PBEsol gives orthorhombic NaIO₃ [Pmn2₁] a density of 3.845 g/cm^3, an average nearest-neighbor distance of 1.945 Å, a cell parameter a of 5.652 Å, a lattice constant b of 4.255 Å, a lattice constant c of 7.108 Å and a mean bond length between the Na site and its 12 nearest neighbours of 3.043 Å. Measurements on NaIO3 (Pnma) find a density of 4.28 g/cm³.

r2SCAN+SOC predicts that K2HfF4BrCl [Cm] has a ΔHf of -3.16 eV atom⁻¹.